{"formula": "In for Si in plane 2 (site 3, with 4 Si as neighbours) at a contact of amorphous Ti0.50Si0.50 on Si, sample 21", "xc": "a tunnelling model on r2SCAN (VASP, relaxed, spin orbit: False)", "log10(contact resistivity in ohm-cm²)": -9.25}